DFT results

At the r²SCAN level, the neutral point defect V_{Ca} in BaCaGeS4 [P2_1/m, #11] (cell size N_atoms = 56) shows an average outward displacement of the defect's nearest neighbors of 0.153 Å and a displacement d_max of the most displaced host atom of 0.496 Å.
At the r2SCAN+D3(BJ) level, the neutral point defect Sn_{Ti} (site 2 of 2) in ZrTi2SnS8 [P2/m, #10] (cell size N_atoms = 24) shows an average outward displacement of the defect's nearest neighbors of 0.095 Å and a displacement d_max of the most displaced host atom of 0.095 Å.
According to r²SCAN, a neutral Ag vacancy (next to 4 Ag, 2 Mo and 6 W) in WMoIrAg [Pmm2] (32-atom cell) has an average outward displacement of the defect's nearest neighbors of -0.046 Å and a displacement d_max of the most displaced host atom of 0.092 Å.
At the r²SCAN level, the neutral point defect V_{Sc} in spinel magnesium scandium selenide (cell size N_atoms = 28) (remark: doubtful: the cell, or its vacuum, may be too small for this result) shows an average outward displacement of the defect's nearest neighbors of 0.186 Å and a displacement d_max of the most displaced host atom of 0.802 Å.
At the PBEsol level, the neutral point defect Ga_{P} (site 1 of 6) in Ga2AlP3 [P3m1, #156] (cell size N_atoms = 36) shows an average outward displacement of the defect's nearest neighbors of 0.067 Å and a displacement d_max of the most displaced host atom of 0.129 Å.
At the r²SCAN level, the neutral point defect V_{Nb} in NbPd4 [I4/m, #87] (cell size N_atoms = 40) shows an average outward displacement of the defect's nearest neighbors of 0.005 Å and a displacement d_max of the most displaced host atom of 0.025 Å.
According to r²SCAN, the neutral point defect Ga_{Ir} in HfIrGa5 [P4/mmm, #123] (cell size N_atoms = 28) has an average outward displacement of the defect's nearest neighbors of 0.034 Å and a displacement d_max of the most displaced host atom of 0.036 Å.
At the r²SCAN level, the neutral point defect Vac_{V} in SrNi2V2O8 [R-3, #148] (cell size N_atoms = 52) shows an average outward displacement of the defect's nearest neighbors of -0.138 Å and a displacement d_max of the most displaced host atom of 1.558 Å.
According to r²SCAN, the neutral point defect V_{Cd} (site 5 of 7) in Cd7ZnSe5Te3 [P3m1, #156] (cell size N_atoms = 48) has an average outward displacement of the defect's nearest neighbors of -0.158 Å and a displacement d_max of the most displaced host atom of 0.319 Å.
At the r²SCAN level, the neutral point defect V_{Pd} (site 4 of 4) in Y2TaPd9 [P4/mmm, #123] (cell size N_atoms = 24) shows an average outward displacement of the defect's nearest neighbors of -0.040 Å and a displacement d_max of the most displaced host atom of 0.146 Å.
According to r2SCAN+rVV10, the neutral point defect V_{Mo} (site 1 of 4) in Mo4SSe2Te5 [P3m1, #156] (cell size N_atoms = 36) has an average outward displacement of the defect's nearest neighbors of 0.057 Å and a displacement d_max of the most displaced host atom of 0.247 Å.
According to r²SCAN, the neutral point defect V_{Fr} in FrKAu4P2 [I-4m2, #119] (cell size N_atoms = 32) has an average outward displacement of the defect's nearest neighbors of -0.158 Å and a displacement d_max of the most displaced host atom of 0.795 Å.
According to r²SCAN, the neutral point defect V_{Pd} (next to 3 Au and 9 Pd) in ZrPd6Au2 [C2/m, #12] (cell size N_atoms = 36) has an average outward displacement of the defect's nearest neighbors of -0.024 Å and a displacement d_max of the most displaced host atom of 0.086 Å.
According to r²SCAN, the neutral point defect V_{Ba} in BaAu2SiSe4 [I222, #23] (cell size N_atoms = 32) has an average outward displacement of the defect's nearest neighbors of 0.027 Å and a displacement d_max of the most displaced host atom of 0.108 Å.
At the HSE06 level, the neutral point defect Mg_{Te} in Mg2TeO5 [C2/c, #15] (cell size N_atoms = 48) shows an average outward displacement of the defect's nearest neighbors of 0.141 Å and a displacement d_max of the most displaced host atom of 0.199 Å.
At the r²SCAN level, the neutral point defect V_{Ti} in HfTiMoNi [P4mm, #99] (cell size N_atoms = 32) shows an average outward displacement of the defect's nearest neighbors of 0.000 Å and a displacement d_max of the most displaced host atom of 0.209 Å.